Calculated properties

* ScNaTe₂ (No. 140): PBE mean electron effective mass 0.60 m_e
* SnSi7C8 (P3m1), -2.4% biaxial strain in the (0001) plane: r2SCAN mean electron effective mass 0.39 m_e
* GaIn₃Se₂S₂ (No. 160), under biaxial strain of -1.5% in the (0001) plane: PBE+D3(BJ) mean electron effective mass 0.13 m_e
* Al₃B₅N₈ (No. 25), P = 0.5 GPa: LDA mean electron effective mass 0.77 m_e
* Ga₂SeS, 2D form: WC mean electron effective mass 0.19 m_e
* In₂CH₂ (No. 119): PBEsol mean electron effective mass 0.25 m_e
* Rb₂Se₃ (No. 36): PBEsol mean electron effective mass 0.50 m_e
* MgPb₆Se₇ (No. 166): r2SCAN mean electron effective mass 0.22 m_e
* CaMg₂PBi (No. 156), under biaxial strain of +1.2% in the (112̄0) plane: PBEsol (remark: doubtful) mean electron effective mass 0.12 m_e
* Al₂Ga₂InN₅ (No. 160): mBJ mean electron effective mass 0.29 m_e
* Sc₃In₅N₈ (No. 111): LDA mean electron effective mass 0.27 m_e
* Pb₅Ge₃O₈ (No. 8), P = 1 GPa: GLLB-SC mean electron effective mass 0.45 m_e
* WHfO₅ (No. 107): PBEsol mean electron effective mass 0.43 m_e
* Zn₃N₂O₈ (No. 14): PBEsol mean electron effective mass 0.40 m_e
* TiCu₂Cs₂Se₄ (No. 132), P = 1 GPa: PBE mean electron effective mass 0.79 m_e
* AlGaPSb (No. 25): PBEsol (remark: doubtful: the gap is so narrow that the bands may be inverted) mean electron effective mass 0.15 m_e